[rev-vdW-DF2//r²SCAN+rVV10] bare Si(100), with buckled dimers (p(2×2)), reaction Hf(NEtMe)4 → Hf(NEtMe)3* + NEtMe* (dissociative adsorption), 1.18 nm² cell (remark: r2SCAN+rVV10 missed its lab check on barriers; a higher saddle may lie on the way; a lower path may exist; crowded by its periodic images; the saddle may be that of another motion): activation barrier (from the adsorbed state) = 1.65 eV, transition-state energy (relative to the separated reactants) = -2.10 eV
[rev-vdW-DF2//r²SCAN+rVV10] fluorine-passivated α-Al2O3(0001) with 10.2 fluorine atoms per nm², ligand transfer F* + Al(CH3)3 → CH3* + AlF(CH3)2, which hands CH3 to a top Al atom (originally bonded to 2 O and 2 F), lateral cell area of 1.37 nm² (remark: r2SCAN+rVV10 missed its lab check on barriers; a higher saddle may lie on the way; the saddle may be that of another motion; the starting site has a lower form): activation barrier (from the adsorbed state) = 0.11 eV, transition-state energy (relative to the separated reactants) = -1.13 eV, reverse barrier (from the adsorbed products) = 0.27 eV, overall barrier (largest rise from any state to a later one, desorption included) = 0.92 eV
[r²SCAN+rVV10] amorphous SiO2 with a surface OH density of 4.1 nm⁻², etch step (*O)2SiCl2 + HF(g) → (*O)SiCl2F + *OH (HF breaking the Si-O back bond; once the site has reacted with 1 HCl), fourfold-coordinated Si, initially 1.60/1.61 Å from its O neighbors and 2.02/2.04 Å from its Cl neighbors, 1.61 Å bond dissociates, 1.45 nm² simulation cell (remark: this method missed its lab check on barriers; one patch of a glass that a learned potential made; one site of one small amorphous model; the surface is metastable, as it has a lower form): activation barrier (from the adsorbed state) = 1.43 eV, transition-state energy (relative to the separated reactants) = 0.73 eV, reverse barrier = 1.47 eV
[r²SCAN+rVV10] fluorinated wurtzite ZnO(10-10), with 11.9 F per nm², ligand transfer F* + AlCl(CH3)2 → Cl* + AlF(CH3)2, which hands Cl to a top Zn atom (originally bonded to 4 F and 1 O), 1.34 nm² cell (remark: this method missed its lab check on barriers; a higher saddle may lie on the way; a lower path may exist; the surface is metastable, as it has a lower form): activation barrier (from the adsorbed state) = 0.31 eV, transition-state energy (relative to the separated reactants) = -1.73 eV, reverse barrier (from the adsorbed products) = 0.88 eV, overall barrier (largest rise from any state to a later one, desorption included) = 1.82 eV
[HSE06-D3(BJ)//r²SCAN+rVV10] amorphous Si3N4 with 4.3 F and 4.3 NH per nm², etch step (*N)SiF3 + H(g) → *NH + SiF3(g) (H• breaking the last Si-N back bond, from the N side; once the site has reacted with 2 HF), at a site with one Si that starts bonded to F at 1.57, F at 1.58, F at 1.58 and N at 1.67 Å, whose 1.67 Å bond breaks, 1.16 nm² cell (remark: this method missed its lab check on barriers; a lower path may exist; its edge-sharing tetrahedra may be unusually reactive; one patch of a glass that a learned potential made; one site of one small amorphous model; semilocal DFT tends to lower or remove radicals' barriers; the surface is metastable, as it has a lower form): activation barrier (from the adsorbed state) = 1.30 eV, transition-state energy (relative to the separated reactants) = 1.24 eV, reverse barrier (from the adsorbed products) = 1.40 eV, overall barrier (largest rise from any state to a later one, desorption included) = 1.30 eV
[rev-vdW-DF2//r²SCAN+rVV10] clean GaN (10-10), reaction In (adatom) + Ga (top layer) → In (top layer) + Ga (adatom) (an adatom's exchange into the top layer), 1.32 nm² slab cell (remark: not checked against measurements): activation barrier = 1.91 eV, reverse barrier = 1.08 eV
[RPBE//r²SCAN+rVV10] bare W(110) surface, reaction Zr(NMe2)4 → C8H23N4Zr* + H* (by C-H scission; Zr(NMe2)4 = tetrakis(dimethylamido)zirconium), lateral cell area: 1.13 nm² (remark: r2SCAN+rVV10 missed its lab check on barriers): activation barrier (from the adsorbed state) = 0.41 eV, transition-state energy (relative to the separated reactants) = 0.09 eV
[r²SCAN+rVV10] otherwise clean GaAs(001)-c(4×4)β, reaction C2H5* → H* + C2H4(g) (β-hydride elimination; the group's β H atom goes to a surface As atom that is bonded to its site) at the two atoms of one dimer (As-C2H5 and bare As), at the center dimer of a dimer block, 1.28 nm² supercell (remark: not checked against measurements; a higher saddle may lie on the way; a lower path may exist; the saddle covers only part of the step): activation barrier = 1.89 eV
[rev-vdW-DF2//r²SCAN+rVV10] hydroxylated m-HfO2(001) with 7.6 bridging OH groups per nm², reaction O-H* + (O)2Hf(NMe2)2* → (O)3Hf(NMe2)* + HNMe2 (later ligand exchange; following O-H* + Hf(NMe2)4 → O-Hf(NMe2)3* + HNMe2 and then O-H* + O-Hf(NMe2)3* → (O)2Hf(NMe2)2* + HNMe2; the grafted Hf is bonded to three O of the surface), 1.06 nm² slab cell (remark: r2SCAN+rVV10 missed its lab check on barriers; may be largely strain): activation barrier = 0.60 eV, reverse barrier (from the adsorbed products) = 1.13 eV, overall barrier (largest rise from any state to a later one, desorption included) = 1.07 eV
[optB88-vdW//r²SCAN+rVV10] amorphous MoO3 with 4.1 OH/nm² (model of the native oxide on Mo), reaction butanal → C4H7O* + H* (as an enolate), lateral cell area: 1.46 nm² (remark: r2SCAN+rVV10 missed its lab check on barriers; one patch of a glass that a learned potential made): activation barrier (from the adsorbed state) = 1.36 eV, transition-state energy (relative to the separated reactants) = 0.20 eV
[rev-vdW-DF2//r²SCAN+rVV10] bare Mo(110) surface, reaction AlMe2(OiPr) → C5H12AlO* + H* (by C-H scission; AlMe2(OiPr) = isopropoxodimethylaluminium), lateral cell area: 1.12 nm² (remark: r2SCAN+rVV10 missed its lab check on barriers; a lower path may exist; other bonds change too): activation barrier (from the adsorbed state) = 0.28 eV, transition-state energy (relative to the separated reactants) = -2.22 eV, largest barrier from a minimum on the path itself = 0.46 eV
[r²SCAN+rVV10] otherwise clean Si(001) 2×1 surface with one P atom in the nearest equivalent outermost-layer site not bonded to the site, reaction Cl* + H* → HCl(g) (recombinative desorption) at the two atoms of one dimer (Si-Cl and Si-H), 2.36 nm² slab cell (remark: this method missed its lab check on barriers; no saddle was found): activation barrier = 2.95 eV
[RPBE//r²SCAN+rVV10] Si0.5Ge0.5(100) (2×1) reconstruction with one H on each atom of the dimers, etch step (*Ge)2(*SiH)GeF + HF(g) + H2O(g) → (*Ge)(*SiH)GeF2 + *GeH + H2O(g) (HF breaking the Ge-Ge back bond, with H2O as the proton's relay), lateral cell area of 1.22 nm² (remark: r2SCAN+rVV10 missed its lab check on barriers; one random arrangement of the alloy): activation barrier (from the adsorbed state) = 1.81 eV, transition-state energy (relative to the separated reactants) = 1.39 eV, reverse barrier (from the adsorbed products) = 1.04 eV
[RPBE//r²SCAN+rVV10] mono-Br-terminated Ge(100)-(2×1) (one Br bonded to each dimer atom), etch step (*Ge)2(*GeBr)GeBr → the surface without it + GeBr2(g) (GeBr2 leaving, with its neighbour's Br), lateral cell area of 1.28 nm² (remark: r2SCAN+rVV10 missed its lab check on barriers; for the first to leave a perfect terrace): activation barrier = 1.90 eV, reverse barrier (from the adsorbed products) = -0.07 eV, overall barrier (largest rise from any state to a later one, desorption included) = 1.96 eV
[r²SCAN+rVV10] clean TiN(100), reaction RuCp2 → C10H9Ru* + H* (by C-H scission, with the H going to the surface's N; RuCp2 = bis(cyclopentadienyl)ruthenium) at a full inhibitor layer of 3-hexyne (bound by hexyne → C6H9* + ½ H2; 2.8 per nm²), lateral cell area: 1.78 nm² (remark: not checked against measurements; a spectator ligand has slipped on or left its metal; an unconfirmed saddle; its electronic state is in doubt): activation barrier (from the adsorbed state) = 3.31 eV
[rev-vdW-DF2//r²SCAN+rVV10] hydroxylated β-Ga2O3(010) surface (5.8 terminal OH nm⁻², 5.8 bridging OH nm⁻²), reaction O-H* + O-GaEt2* → (O)2GaEt* + C2H6 (later ligand exchange; following O-H* + GaEt3 → O-GaEt2* + C2H6; the grafted Ga is bonded to one O and one OH of the surface), 1.37 nm² slab cell (remark: r2SCAN+rVV10 missed its lab check on barriers): activation barrier = 0.66 eV, reverse barrier (from the adsorbed products) = 1.29 eV
[RPBE//r²SCAN+rVV10] otherwise hydrogen-covered (000-1) face of 4H-SiC with bilayer steps, reaction CH3Cl(g) → CH3* + Cl* (dissociative adsorption; CH3 goes to the C atom and Cl to the Si atom) at an atom of a step's edge and a top atom bonded to it (bare Si and bare C), 2.62 nm² slab cell (remark: r2SCAN+rVV10 missed its lab check on barriers): activation barrier (from the adsorbed state) = 0.82 eV, transition-state energy (relative to the separated reactants) = 0.90 eV, reverse barrier = 3.93 eV, overall barrier (largest rise from any state to a later one) = 0.90 eV
[HSE06-D3(BJ)//r²SCAN+rVV10] Cu2O(100) surface bearing 5.6 bridging OH groups per nm², representing the native oxide of copper, reaction WCl5 → WCl4* + Cl* (with one of the surface's O pulled off it and onto the W, so that the unit has no bond to the surface), lateral cell area: 1.43 nm² (remark: r2SCAN+rVV10 missed its lab check on barriers; a lower path may exist; a lower, reacted state exists; an electron probably moves on adsorption; includes a rearrangement of the surface; its electronic state is in doubt): activation barrier (from the adsorbed state) = 0.35 eV
[rev-vdW-DF2//r²SCAN+rVV10] Rh(111) with 6.0×10¹⁴ cm⁻² Cl adsorbed on the terrace, etch step *RhCl + *Cl → RhCl2(g) (the Rh is an adatom, and takes Cl from the terrace), lateral cell area of 0.99 nm² (remark: not checked against measurements; another form of the site takes a further ligand with no barrier; its electronic state is in doubt; other bonds change too; r2SCAN+rVV10's magnetism here may be an artefact): activation barrier (from the start of the path) = 0.83 eV, reverse barrier (from the adsorbed products) = 0.09 eV
[r²SCAN+rVV10] bare Ag(111) surface, etch step Cl2(g) → 2 Cl (each on 3 Ag) (Cl2 breaking its Cl-Cl bond), lateral cell area of 1.15 nm² (remark: not checked against measurements; no saddle was found): activation barrier (from the start of the path) = 0.00 eV
[r²SCAN+rVV10] hydrogen-free a-SiOC containing 9 at.% carbon (Si42C10O64 cell), reaction Si-O + H2O → Si-OH + H-O of one molecule with one Si-O bond, for cleavage of one 1.67 Å bond selected for a low transition-state energy, where the attacked Si has 4 O neighbors and the departing O has 2 Si neighbors, with an Si–O–Si angle of 133° (remark: barely checked against measurements; the glass is a bond-switching model; other bonds change too; probably about 0.2 eV too low, to judge by coupled cluster on molecules; includes the molecule's move from another atom, where it may react more easily): activation barrier (from the molecule's lowest state beside the bond) = 0.69 eV
[r²SCAN+rVV10] H-terminated Ge0.875Sn0.125(001)-(2×1) apart from the reaction site, pseudomorphically strained to Ge (−1.9%), reaction Cl* + H* → HCl(g) (recombinative desorption) at the two atoms of one dimer (Ge-Cl and Ge-H), 2.56 nm² slab cell (remark: this method missed its lab check on barriers; one random arrangement of the alloy): activation barrier = 1.75 eV, reverse barrier (from the adsorbed products) = 0.01 eV, overall barrier (largest rise from any state to a later one, desorption included) = 1.96 eV
[rev-vdW-DF2//r²SCAN+rVV10] InP (001) (2x4 mixed-dimer reconstruction, otherwise clean), reaction AsH3(g) + Cl* → AsH2* + HCl(g) (exchange with a surface group; the molecule's H atom bonds to the surface group's Cl atom, and the rest of the molecule stays on the surface) at a surface In atom, H adsorbed on a neighbouring P atom, 2.77 nm² slab cell (remark: not checked against measurements; the barrier may be largely the molecule's release from another site): activation barrier (from the adsorbed state) = 0.79 eV, transition-state energy (relative to the separated reactants) = 0.38 eV, reverse barrier (from the adsorbed products) = 0.02 eV, overall barrier (largest rise from any state to a later one, desorption included) = 1.06 eV
[rev-vdW-DF2//r²SCAN+rVV10] clean Si0.75Ge0.25(001)-2×1, strained to the lattice of Si (−1.0%), reaction SiH4(g) → SiH3* + H* (dissociative adsorption) at the two atoms of one dimer (bare Ge and bare Ge), 2.36 nm² cell (remark: r2SCAN+rVV10 missed its lab check on barriers; one random arrangement of the alloy): activation barrier (from the adsorbed state) = 0.72 eV, transition-state energy (relative to the separated reactants) = 0.39 eV, reverse barrier = 1.65 eV, overall barrier (largest rise from any state to a later one) = 0.72 eV
[r²SCAN+rVV10] bare Cu(111) surface, reaction MoCl5 → MoCl5* (between the inhibitors) at a full inhibitor layer of butanethiol (bound by BuSH → C4H9S* + ½ H2; 6.1 per nm²), less one molecule per cell,, lateral cell area: 1.48 nm² (remark: not checked against measurements; the adsorbed precursor is ionized, so this holds only at about one per cell; the top may be a constrained point on the way into the layer): activation barrier (from the adsorbed state) = 0.24 eV
[r²SCAN on r²SCAN+rVV10 geometries] hydrogenated silicon-rich silicon nitride (SRN, a-SiN:H, H atomic fraction 13%) represented by Si52N56H16, reaction Si-N + H2 → Si-H + H-N of one molecule with one Si-N bond, at the bond site of the lowest-energy saddle point identified (remark: barely checked against measurements; the glass is a bond-switching model; probably about 0.2 eV too low, to judge by coupled cluster on molecules): activation barrier (from the molecule's lowest state beside the bond) = 1.31 eV
[r²SCAN+rVV10] vitreous Y2Si2O7, reaction Si-O + H2O → Si-OH + H-O of one molecule with one Si-O bond, at the bond site of the lowest-energy saddle point identified (remark: barely checked against measurements; a learned potential made the glass; probably about 0.2 eV too low, to judge by coupled cluster on molecules; the search is unsure in glasses with a metal; the molecule may have easier ways to react; the attacked bond doesn't fully break; a higher saddle may lie on the way; includes the molecule's move from another atom, where it may react more easily): activation barrier (from the molecule's lowest state beside the bond) = 1.07 eV
[rev-vdW-DF2//r²SCAN+rVV10] bare tetragonal SrTiO3(001), SrO-ended, etch step SF4(g) → F (on 2 Sr) + F (on 3 Sr and 1 Ti) + SF2 (on 2 O and 2 Sr) (SF4 breaking its S-F bond), 1.21 nm² cell (remark: not checked against measurements; the path starts from an adduct; the saddle covers only a later part of the step): activation barrier (from the start of the path) = 0.02 eV, transition-state energy (relative to the separated reactants) = -2.71 eV
[r²SCAN+rVV10] Ru(0001), with a quarter layer of O in hcp hollows (2×2), reaction aniline → NHPh* + H* (by N-H scission, with the H going to the surface's O), 1.01 nm² cell (remark: this method missed its lab check on barriers; the saddle may be that of another motion): activation barrier (from the adsorbed state) = 0.93 eV, transition-state energy (relative to the separated reactants) = -0.85 eV